Compound, System, Method, Remark, Thermodynamically stable charge state for EF at the GaN valence band maximum [e], Stable charge state at the CBM of GaN [e]
vacant N site near the boundary between SiO2 and GaN(1-100), "located in GaN, interface 1 at a distance of 0.5 Å", HSE, one site in one model; shallow levels aren't counted; the defect moves or rebonds away from this site; includes a wider rearrangement of the stack; the carrier is trapped on other atoms nearby, 3, -1